Computed values

(100) cleavage through a layer of substitutional Mg on Cu sites in Cu in Fm3̄m (3.92 Mg per nm² or 1 per 4 primitive cells of the plane, neutral cell, cut between atomic planes 1.79 Å apart) was studied in r2SCAN+rVV10 on r2SCAN geometries (remark: not checked against measurements), where its change in rigid work of separation per Mg atom relative to the pure crystal equals -0.51 eV, its ideal cleavage strength (rigid separation, estimated at the opening where the r2SCAN stress peaks) equals 22.7 GPa and its relative change in peak traction compared with the pure crystal, estimated at the r2SCAN peak opening equals -10.0 %.